Simulation summary

HSE06 predicts that Cs2ZnTe2 (Ibam) has a calculated E_gap of 3.03 eV.
HSE06+D3 gives trigonal Ca2MgH6 (P-3m1, trigonal) a calculated E_gap of 0.37 eV.